{"compound": "TaNiP", "space_group": "P-62m", "method": "r2SCAN", "mass per unit volume [g cm⁻³]": 11.66, "energy above the lowest-energy combination of other phases [meV per atom]": 73, "energy of cohesion [eV per atom]": 6.07, "DOS at EF [per eV per atom]": 0.44}